Calculated properties

MgSb2F8 in C2/m, #12, 2D sheet, thickness of 2 layers / PBEsol+D3(BJ) / calculated energy gap: 5.0 eV
Ca4In2O in I4_1/amd, #141 / SevenNet-0 (machine-learned potential) (remark: doubtful: it relaxed to a cell whose proportions differ from the given one's by over 8%) / lowest zone-center optical phonon frequency (negative if imaginary): 41.51 cm-1
VW2(001) in I4/mmm, #139, slab thickness = 18.5 Å / GGA-PBEsol / γ_surf: 4.5 J/m2
NaAuSe2 in P2_1/c, #14, neutral missing Au atom (V(Au)), calculated in a cell of 32 atoms / r²SCAN / net spin magnetisation per cell: 1 Bohr magnetons / maximum spin magnetic moment on a single atom: 0.202 Bohr magnetons